DFT results

RPBE//r2SCAN+rVV10 predicts that an inhibitor layer of methanesulfonic acid (bound by MeSO3H → CH3SO3* + ½ H2) on clean Mo(110) surface (1.54 nm² supercell) (remark: r2SCAN+rVV10 missed its lab check on layers' densities and losses) has a differential reaction energy per molecule between coverages of 0 and 0.7 nm⁻² of -1.44 eV, a differential reaction energy per molecule between coverages of 0.7 and 1.3 nm⁻² of -1.38 eV, a differential reaction energy per molecule between coverages of 1.3 and 2 nm⁻² of -1.34 eV, a differential reaction energy per molecule between coverages of 2 and 2.6 nm⁻² of -1.09 eV, a differential reaction energy per molecule between coverages of 2.6 and 3.3 nm⁻² of -1.26 eV and a differential reaction energy per molecule between coverages of 3.3 and 3.9 nm⁻² of -1.24 eV. a collision-limit estimate on PBE0-D3(BJ) predicts that the gas-phase reaction PMe2(NEtMe) → PMe2 + NEtMe (remark: not checked against measurements) has a log10 of the upper-bound first-order rate constant (s⁻¹) in the high-pressure limit at 200 °C of -10.2, a log10 of the upper-bound first-order rate constant (s⁻¹) in the high-pressure limit at 300 °C of -5.0 and a log10 of the upper-bound first-order rate constant (s⁻¹) in the high-pressure limit at 400 °C of -1.3. LAK ΔSCF on r2SCAN geometries gives a Zn atom (neighbours O at 2.02, 2.04, 2.10 and 2.11 Å; H at 1.76 Å; nearest metal Zn at 2.77 Å; 1.76 Å from the defect) at interstitial H (charge -1; as H on metal; nearest metals Zn at 1.8 Å, In at 2.0 Å, Zn at 2.1 Å, Ga at 3.1 Å and Ga at 3.4 Å) in amorphous InGaZnO4 quenched at 3 K/ps (remark: not checked against measurements; a learned potential made the glass; usually not the lowest form at this charge; includes a lasting rearrangement of the glass; without the cell's charged background, about 0.2 eV higher per unit of positive charge) a Zn 2p chemical shift in binding energy, referenced to the average of all Zn sites in the defect-free film of -0.05 eV. r2SCAN + transition-state theory with r2SCAN vibrations predicts that Si on Lu's site paired with one Lu vacancy in LuSi (space group Cmcm) (remark: this method missed its lab check on diffusion in compounds; its lowest form is 2 × Lu vacancy plus Si interstitial; a lower path may exist) has a base-10 logarithm of the b-axis defect diffusivity in cm²/s at 300 °C of -19.4.